DFT results

| crystal | space group | method | remark | energy of mixing from RbK2OCl and CsK2OCl in the P4/mbm structure [meV/atom] |
|---|---|---|---|---|
| Cl2CsK4O2Rb | P4/m | r²SCAN-L | doubtful: the cell and its end members may not have kept one structure | 3.128 |